compound  space group  functional  remark  result
C14H13BrO4  P-1  r2SCAN+rVV10 shifted to the HSE06 gap  -  refractive index in the long-wavelength limit 1.78; electronic dielectric constant 3.17; n(589 nm) 1.84; birefringence Δn at long wavelengths 0.409; birefringence at 589 nm 0.500; Abbe number Vd 17
La2Al2Ge3  C2/m  DFT (r2SCAN)  -  mean imaginary part of the interband dielectric function from 800 to 2500 nm 18
tetragonal Ba2Pt4AgGa3  P-4m2  DFT (r2SCAN)  -  real dielectric function ε1(633 nm) -4.1; imaginary permittivity ε″ at 633 nm 15
tetragonal Cs9GaO4  I4/mcm  r2SCAN+rVV10  -  d ln M/d ln V -0.17; bulk modulus −V(∂P/∂V) 4.0 GPa
tetragonal Y2TiRuSi2  P-4m2  DFT (r2SCAN)  metallic, and in good metals electrons carry most of the heat  ratio of bulk modulus to shear modulus 2.03; longitudinal sound velocity 5.63 km s⁻¹; shear sound velocity 3.07 km s⁻¹; average acoustic velocity 3.43 km s⁻¹; Debye temperature (ΘD) 380 K; minimal lattice thermal conductivity (k_min) 0.91 W m⁻¹ K⁻¹
Mg2Ag5In2  Amm2  DFT (r2SCAN)  -  real dielectric function ε1(633 nm) -18; imaginary permittivity ε″ at 633 nm 31
orthorhombic PdSbO4  Pnc2  DFT (r2SCAN)  -  shortest Sb–O bond length 1.96 Å; shortest Pd–O bond length 2.02 Å
tetragonal CaLa2Cu2O7  I4/mmm  DFT (r2SCAN)  -  electric field gradient Vzz at Ca 1.23 ×10²¹ V/m²; calcium electric field gradient (EFG) asymmetry parameter 0.00; unsigned quadrupole coupling constant (QCC) of Ca 1.21 MHz; position of the highest-frequency peak in the calcium NQR spectrum 0.260 MHz; electric field gradient Vzz at La -12.4 ×10²¹ V/m²; lanthanum electric field gradient (EFG) asymmetry parameter 0.00
tetragonal Ba2Pd3ZnGa4  P-4m2  DFT (r2SCAN)  -  number of electrons in occupied 4s states per Ga atom 1.4; centroid of the occupied Ga 4s PDOS (EF = 0) -6.13 eV; number of electrons in occupied 4p states per Ga atom 2.4; centroid of the occupied Ga 4p PDOS (EF = 0) -2.49 eV
orthorhombic Ba3Au8  Immm  DFT (r2SCAN)  -  N_5d(EF) of Ba in states/(eV·Ba atom) 0.34; N_5d(EF) of Au in states/(eV·Au atom) 0.051
tetragonal Rh3Ge  I4/mcm  DFT (r2SCAN)  -  shortest Rh–Ge bond length 2.47 Å
tetragonal Pt5TlAs  P4/mmm  DFT (r2SCAN)  -  shear modulus G 53.3 GPa; Young modulus 147 GPa; Poisson's ratio (μ) 0.38; volumetric mass density 17.8 g/cc; bulk modulus −V(∂P/∂V) 201 GPa; universal anisotropy factor AU 0.71
rhombohedral K2Zn3AlF12  R-3m  DFT (r2SCAN)  -  avg. Bader vol. (K) 23.2 Å3; avg. Bader vol. (Zn) 7.9 Å3; avg. Bader vol. (Al) 3.0 Å3; avg. Bader vol. (F) 14.8 Å3
orthorhombic K2InSb  Pbcm  r2SCAN+rVV10  -  real dielectric function ε1(633 nm) 9.4; imaginary permittivity ε″ at 633 nm 7.6
orthorhombic Cs(O2)4  Immm  r2SCAN+rVV10  -  DOS effective mass md* of the conduction band 6.3 m_e; Nc at 300 K 4e+20 cm⁻³; separation between the lowest conduction band and the next one of the same spin 0.02 eV; effective mass (holes) 13 m_e; density of states effective mass of holes 10 m_e; hole effective density of states (Nv) at 300 K 8e+20 cm⁻³
cubic La2Rh2O7  Fd-3m  DFT (r2SCAN)  -  number of electrons in occupied 5d states per La atom 1.1; centroid of the occupied La 5d PDOS (EF = 0) -3.87 eV; number of electrons in occupied 4f states per La atom 0.2; centroid of the occupied La 4f PDOS (EF = 0) -2.81 eV; number of electrons in occupied 4d states per Rh atom 7.0; centroid of the occupied Rh 4d PDOS (EF = 0) -3.06 eV
tetragonal Nb5Pd4Au  P4/mmm  DFT (r2SCAN)  -  interband contribution to ε2 at 3 eV 15; interband contribution to ε2 at 5 eV 10
orthorhombic KCdRhF6  Imma  DFT (r2SCAN)  -  electron band mass 2.10 m_e
rhombohedral V3Ru4Ge  R-3m  DFT (r2SCAN)  metallic, and in good metals electrons carry most of the heat  ratio of bulk modulus to shear modulus 2.27; longitudinal sound velocity 6.38 km s⁻¹; shear sound velocity 3.36 km s⁻¹; average acoustic velocity 3.76 km s⁻¹; Debye temperature (ΘD) 471 K; minimal lattice thermal conductivity (k_min) 1.3 W m⁻¹ K⁻¹
orthorhombic MnAl  Pmma  DFT (r2SCAN)  -  N_3d(EF) of Mn in states/(eV·Mn atom) 0.53; N_3p(EF) of Al in states/(eV·Al atom) 0.18
hexagonal TbPtSn  P-62m  DFT (r2SCAN)  -  number of electrons in occupied 5d states per Tb atom 2.1; centroid of the occupied Tb 5d PDOS (EF = 0) -2.90 eV; number of electrons in occupied 5d states per Pt atom 9.0; centroid of the occupied Pt 5d PDOS (EF = 0) -3.77 eV; number of electrons in occupied 5s states per Sn atom 1.3; centroid of the occupied Sn 5s PDOS (EF = 0) -8.09 eV
tetragonal ZrPoO  P4/nmm  r2SCAN+rVV10  -  avg. Bader vol. (Zr) 12.5 Å3; avg. Bader vol. (Po) 39.6 Å3; avg. Bader vol. (O) 11.1 Å3
monoclinic Y6RhPd2  P2_1/c  DFT (r2SCAN)  -  average QTAIM charge of Y 1.23 e; average QTAIM charge of Rh -2.41 e; average QTAIM charge of Pd -2.48 e
orthorhombic MgZrZnSn  Pmmm  DFT (r2SCAN)  -  E_f -0.3 eV atom⁻¹
rhombohedral MgCo4Ga3  R-3m  DFT (r2SCAN)  -  magnetic moment per atom 0.0 μ_B/atom
monoclinic Cu3Au2Zn2  C2/m  DFT (r2SCAN)  -  real dielectric function ε1(633 nm) -16; imaginary permittivity ε″ at 633 nm 6.9
RhSb2  Pnnm  DFT (r2SCAN)  -  mean imaginary part of the interband dielectric function from 800 to 2500 nm 9.3
tetragonal NdSmO2Cl2  P4mm  DFT (r2SCAN)  -  number of electrons in occupied 3p states per Cl atom 5.5; chlorine 3p band centre (filled states only, valence band top at zero) -1.98 eV
tetragonal Cs3OsF7  P4/mbm  r2SCAN shifted to the HSE06 gap  -  theoretical absorption edge offset above Eg 3.99 eV; energy at which direct absorption first reaches 10 per micrometre 7.02 eV; α_direct at λ = 589 nm 0.00 per μm; photovoltaic efficiency limit of a 0.5 μm film from direct optical transitions 0.3 %
MoN2F5  Immm  r2SCAN+U+rVV10  -  mean-field transition temperature TMF 71 K; Weiss temperature -71 K; magnon band width 36 meV; fastest spin-wave speed 22 km s⁻¹
K2AcPuS4  P2/m  r2SCAN+rVV10  -  hole effective density of states (Nv) at 300 K 1.4e+20 cm⁻³; spacing between the uppermost valence band and the next one of like spin 0.00 eV; energy spacing ΔE between the α- and β-spin valence-band tops 1.58 eV
monoclinic Nd2Ta2O7Cl2  C2/m  r2SCAN shifted to the HSE06 gap  -  n (λ = 589 nm, E at 35° to c) 2.10; index of refraction at 589 nm along a principal axis tilted 12° from a 2.12; nb(589 nm) 2.14